First-principles data

Formula; Space group; Theory; Nearest-neighbour bond length d(Ir–O) [Å]; Nearest-neighbour bond length d(Pb–O) [Å]
Ir₂PbO₆; P-31m, trigonal; DFT-r2SCAN; 1.96; 2.48